V_As–H complex near the interface of Al2O3 with Ga-terminated GaAs(001), 1.7 Å into GaAs from interface 1 (cation-terminated top (001) face of GaAs, in contact with Al2O3) | TASK (remark: one site in one model; shallow levels aren't counted; the passivant doesn't stay bonded at the defect; includes a wider rearrangement of the stack; its depth differs with its charge) | stable charge with the Fermi level at the VBM of GaAs: 2 e | stable charge with the Fermi level at the CBM of GaAs: -2 e
interstitial H near the interface of HfO2 on Ga-terminated GaAs(001), 0.1 Å into the amorphous HfO2 from interface 2, the lower cation-terminated (001) face of GaAs against HfO2, bonded to 1 O at charge +1, bonded to 1 Ga + 1 Hf at charge -1 | TASK (remark: one site in one model; shallow levels aren't counted) | stable charge with the Fermi level at the VBM of GaAs: 1 e | stable charge with the Fermi level at the CBM of GaAs: -1 e